Crystal, Space group, System, Theory, Remark, Result
Hf(NH2)I4 adsorbate on the Hf/N-terminated HfN(100) facet, -, -, rev-vdW-DF2, the program warned about an electronic state, shortest bond from adsorbate Hf to surface N 2.29 Å; shortest bond from adsorbate Hf to surface Hf 3.28 Å; shortest bond from adsorbate I to surface Hf 2.90 Å; shortest bond from adsorbate N to surface Hf 2.23 Å; longest Hf-I bond length within the adsorbate 2.96 Å; Hf-N bond length within the adsorbate 2.20 Å
diamond-cubic germanium, Fd-3m, B_i defect, r2SCAN, the guest may have taken a host atom's site, "distance from the B atom to its nearest neighbour, Ge (charge +1) 2.16 Å"
gaseous Al(CF3)Cl2, -, name: dichloro(trifluoromethyl)aluminium, B2GP-PLYP-D3(BJ)//ωB97X-D3(BJ), -, vertical ionization energy 11.82 eV; adiabatic ionization energy 10.53 eV
gas-phase ion-pair formation e⁻ + Ti(NMe2) → Ti⁺ + NMe2⁻ + e⁻, -, -, CCSD(T)//ωB97X-D3(BJ), not checked against measurements; a ground state's spin is unsure, thermochemical threshold energy at 0 K 9.39 eV
a Ga vacancy near the interface of Al2O3 on GaN(0001), -, "6.1 Å into the GaN from interface 1, the Ga face, (0001), of GaN against Al2O3, at a site bonded to 4 N", HISS, one site in one model; a metastable level in HSE06; a broken-symmetry spin state; the same calculation in HSE06 missed its lab check, transition level above valence band of GaN (+1/0) 1.30 eV
gas-phase reaction Si(OMe)3(OSiH3) → Si(OMe)2(OSiH3) + OMe, -, -, PBE0-D3(BJ), not checked against measurements, bond dissociation enthalpy at 298 K 487.6 kJ/mol; reaction entropy at 298 K and 1 bar 184 J/(mol K)
cubic Mo (molybdenum), Im-3m, "chromium–vacancy pair moving on the molybdenum sublattice, path: the lowest for long-range travel", PBEsol, -, migration barrier 1.23 eV
isolated neutral Ga–Os diatomic system, -, "head-on approach along the lowest potential curve found, at the stated c.m. energy", scalar-relativistic Hartree-Fock, not checked against measurements, distance of closest approach (at 300 eV) 0.888 Å; distance of closest approach (at 1000 eV) 0.663 Å; distance of closest approach (at 3000 eV) 0.4897 Å
amorphous Ta2O5 surface bearing 4.7 OH groups per nm², -, "reaction Si(nPr)(OMe)3 → Si(nPr)(OMe)2* + OMe* (Si(nPr)(OMe)3 = trimethoxy(propyl)silane), lateral cell area: 1.27 nm²", optB88-vdW//r2SCAN+rVV10, r2SCAN+rVV10 missed its lab check on barriers; one patch of a glass that a learned potential made; the slab has a lower form, activation barrier (from the adsorbed state) 0.83 eV; transition-state energy (relative to the separated reactants) -0.88 eV
"loss of one H atom from adsorbed SiH3CH3 to the surface, forming SiH2CH3* and H*, on Si-terminated MoSi2(112) in the tetragonal phase", -, -, RPBE//rev-vdW-DF2, "the reactant is unbound in this method, so this means little", activation barrier from the adsorbed reactant 0.51 eV
wurtzite GaN, P63mc, "interstitial Ti, with the pure elements as reservoirs", r2SCAN with HSE06 band edges, a lower state may be missing; an unsure finite-size correction; not checked against measurements, formation energy with Fermi level in mid gap 3.37 eV; most stable charge with Fermi level in mid gap 3 e
wurtzite zinc monoxide, -, "Cu_Zn-V_Zn complex, charge +1, spin 2, about C1 symmetry, nucleus: O with 1 Cu at 1.90 Å and 3 Zn at 2.01 to 2.03 Å, 1.9 Å from the atom with the most spin, mean of 2 alike", PBEsol on HSE06 geometries, the ground state is unsure; sensitive to the k-mesh, isotropic ¹⁷O hyperfine coupling a -6.47 MHz; axial ¹⁷O hyperfine coupling b (A∥ = a + 2b) -4.94 MHz; quadrupole coupling eQVzz/h of ¹⁷O -2.05 MHz; net spin on the atom (in its Voronoi cell) 0.184 electrons